* K2CaThS4 (space group P2/m, No. 10): r²SCAN+rVV10 me* along b 0.61 m₀, electron effective mass along [101] 0.64 m₀, effective mass mn* for electrons 4° away from [10−1] 3.2 m₀
* CsAgHgSe2 (space group Cmme, No. 67): r²SCAN+rVV10 me* along b 0.18 m₀, me*[100] 0.35 m₀, electron effective mass along c 0.39 m₀